Compound; Case; Functional; Remark; Energy of the segregated solute minus that of the solute on a substitutional site in bulk TiSi2 [eV]
Mn substituting for Si at the (113) twin boundary in C54 TiSi2; substituting on the most open Si site, one solute atom per 0.72 nm², with a the shortest axis and c the longest; r2SCAN meta-GGA; not checked against measurements; -1.47
W substituting for Si at the coincidence interface of C54 TiSi2(001) with bcc Ta(110); substituting for Si 2.5 Å from the interface plane, one solute atom per 1.18 nm², matched at 6:15 surface cells, rotated by 10.7°, Ta strained by 1.6% and 0.2%, with a the shortest axis and c the longest; r2SCAN meta-GGA; "not checked against measurements; an idealized interface, with no sites tried inside the Ta"; -1.92